Ca2ZnRhO5 (Cmc21) was studied in r²SCAN, where its electronic DOS at the Fermi energy equals 0.16 per eV per atom.
Cs2PbCd2S4 (C2/m) was studied in r²SCAN+rVV10, where its nearest-neighbour Cd–S distance equals 2.47 Å, its nearest-neighbour Pb–S distance equals 2.98 Å and its nearest-neighbour Cs–S distance equals 3.54 Å.